Within LDA, substitutional O on the N site in trigonal Ta₂CN (#156) (biaxial ε_∥ = -3% on (0001), 25% O) is found to have a DOS near E_F (about ±0.4 eV) of 0.462 states/eV per atom. Within RPBE, orthorhombic SiGe (#45) (remark: doubtful) is found to have a DOS near E_F (about ±0.4 eV) of 0.140 states/eV per atom.